Simulation summary

r2SCAN+rVV10 gives the (110) face of Zn8TeSe7 (space group F-43m) a surface energy σ of 0.5 J/m^2.
DFT-r2SCAN predicts that MnCo5Ge2 (space group I4/mmm) has a volumetric mass density of 8.77 g/cm^3, a formation energy with respect to competing phases of 134 meV per atom, an E_coh of 4.36 eV atom⁻¹ and a N(EF) of 0.42 per eV per atom.